- P at a Σ = 13 (431)[-111] symmetric tilt GB in body-centred cubic Mo, one solute atom per 1.01 nm²: r2SCAN (remark: only its sign was checked against measurements) Rice-Wang change in the work of separation per solute atom (negative if embrittling) (solute at its most stable site on either fracture surface) -1.28 eV, change in the work of separation per area (solute at its most stable site on either fracture surface) -0.20 J/m²